At the PBEsol level, Ca4La2As3O2 (I4/mmm) (remark: doubtful) shows an electronic DOS in a window of about ±0.4 eV centered on the Fermi energy of 0.247 states/eV per atom.